Computed values

ordered Cd<sub>0.2</sub>Zn<sub>0.8</sub>Se<sub>0.8</sub>Te<sub>0.2</sub> (#44), P = 0.5 GPa; HSE; V/N: 25.1 A^3/atom
InSc<sub>2</sub>Hf (#123); PET-MAD-S 1.6 (machine-learned potential) (remark: doubtful: it relaxed to a cell whose proportions differ from the given one's by over 8%; without LO-TO splitting); ω<sub>max</sub>(Γ): 189 cm⁻¹
Mg<sub>4</sub>ZrSnO<sub>8</sub> (#10); rigid-ion Morse (force field); Voigt–Reuss–Hill shear modulus: 71.34 GPa; Hill-averaged Young's modulus: 183.7 GPa; highest zone-center phonon frequency of the computed cell: 832.6 cm⁻¹; mixing enthalpy with respect to Pbam Mg<sub>2</sub>ZrO<sub>4</sub> and Pbam Mg<sub>2</sub>SnO<sub>4</sub>: 1.042 meV/atom; Poisson's ratio (Hill): 0.287; isotropic aggregate V<sub>P</sub>: 7.264 km/s
Cs<sub>2</sub>HgSe (#225); GGA-PBEsol; electron band mass: 0.28 m0
CaLaPdGa (F-43m); PET-OMat-S (machine-learned potential); formation energy per atom: -0.59 eV/atom
Cd2AsI (I-42d), on the lattice of Cd2AsBr; HSE; mean distance to the closest neighbouring atom: 2.647 Å; average nearest-neighbor distance at the 4-coordinate I site: 3.006 Å
ordered Cd<sub>0.2</sub>Hg<sub>0.4</sub>Zn<sub>0.4</sub>Se (#119), under biaxial strain of +2% in the (001) plane, other dimensions fixed; Stillinger-Weber (force field) (remark: without LO-TO splitting); ω<sub>max</sub>(Γ): 308 cm⁻¹
VCoSb (#216), P = 2.5 GPa; r²SCAN (remark: doubtful); V/N: 16.1 A^3/atom
RbAgPbF<sub>6</sub> (#149); GGA-PBEsol; electron band mass: 1.00 m0
ZrOsGe (#189); HISS; theoretical bandgap: 0.00 eV
alpha-PbO2-type GeO2 (Pbcn); GGA-PBEsol; a: 4.326 Å; lattice parameter b: 5.345 Å; length of lattice vector c: 4.791 Å; density: 6.274 g/cm^3; mean distance to the closest neighbouring atom: 1.876 Å; vs experiment: GeO2 (amorphous): density = 3600 kg/m³
SbB3N4 (P-4m2); GGA-PBEsol; density of states N(E) averaged over approximately E<sub>F</sub> ± 0.2 eV: 0.179 states/eV per atom
Au<sub>5</sub>Sn (#5); LDA (remark: doubtful: it includes the strain energy of another functional's geometry); formation energy per atom: -0.04 eV/atom; vs experiment: Au5Sn (ζ′, hcp, R32): formation enthalpy = -34.8 kJ/mol
RbLi2F3 (I4/mmm); r²SCAN; V/N: 12.0 A^3/atom
InGaAlN<sub>3</sub> (#156); PET-OMat-S (machine-learned potential) (remark: without LO-TO splitting); ω<sub>max</sub>(Γ): 740 cm⁻¹
Mo<sub>2</sub>Al (#164); vdW-DF2; V/N: 16.4 A^3/atom
NaAsCO (#148); LDA; formation energy per atom: -0.10 eV/atom
ordered Na<sub>1.5</sub>Li<sub>0.5</sub>SrO<sub>2</sub> (#8); GGA-PBEsol (remark: without LO-TO splitting); ω<sub>max</sub>(Γ): 465 cm⁻¹
Mg<sub>2</sub>NiAl<sub>3</sub> (#194); PET-OMat-S (machine-learned potential); V/N: 16.4 A^3/atom
hcp Cd (P63/mmc), -1.5% uniaxial strain along [11-20]; r²SCAN; density: 8.503 g/cm^3; mean distance to the closest neighbouring atom: 2.932 Å; shortest Cd nearest-neighbour distance: 2.932 Å; vs experiment: unstrained Cd (P63/mmc): density = 8.6 g/cm³ (298 K, rounded value)
SrPd<sub>2</sub>Ga<sub>3</sub> (#191); GGA-PBEsol; C<sub>33</sub>: 187.7 GPa; C<sub>44</sub>: 42.60 GPa; direction-averaged Drude plasma frequency: 5.632 eV; intraband plasma frequency ω<sub>p</sub> (E ∥ ab): 5.709 eV; (ρλ)_avg over directions: 10.95 10⁻¹⁶ Ω m²; in-plane ρλ product: 10.41 10⁻¹⁶ Ω m²
rutile VO2 (P42/mnm); GGA-PBEsol; magnetic moment per atom: 0.33 μ_B/atom
rock-salt InN, under biaxial strain of -2.4% in the (110) plane, other dimensions fixed; GGA-PBEsol; total energy per atom referenced to zero strain: 20.75 meV/atom; ⟨σ<sub>∥</sub>⟩ (tension positive): -11.71 GPa
ordered Hf<sub>0.5</sub>Ti<sub>0.5</sub>S<sub>2</sub> (#164), +1.2% (0001) biaxial strain; SCAN+rVV10; theoretical minimum direct energy gap: 0.707 eV
BaCu<sub>2</sub>Al (#166); r²SCAN; formation energy per atom: -0.23 eV/atom
VNi<sub>5</sub> (#216); HSE; theoretical bandgap: 0.00 eV
Rb3K3Hg3Te2Se (Imm2), at 3 GPa; PBEsol+D3; theoretical minimum direct energy gap: 1.857 eV
KSr<sub>2</sub>NSe (#123); LMBJ (remark: doubtful: the gap is so narrow that the bands may be inverted); electron band mass: 0.30 m0
ordered Mg<sub>2</sub>Ta<sub>0.5</sub>Nb<sub>0.5</sub>N<sub>3</sub> (#8), under biaxial strain of +2.4% in the (100) plane, other dimensions fixed; GGA-PBEsol; theoretical bandgap: 2.75 eV
OsSi<sub>2</sub> (#225); HSE (remark: without LO-TO splitting); ω<sub>max</sub>(Γ): 277 cm⁻¹
RbLi2SeCl (I4mm, #107); PET-OMAD-S (machine-learned potential); C<sub>44</sub>: 4.63 GPa; Poisson's ratio (Hill): 0.264
ordered AlP<sub>0.25</sub>As<sub>0.75</sub> (#115); PBEsol+D3(BJ); V/N: 21.8 A^3/atom